DFT results

According to r2SCAN meta-GGA, Si diffusion in W (bulk) (remark: this method missed its lab check) has an Em of the substitutional Si–W vacancy pair of 2.02 eV.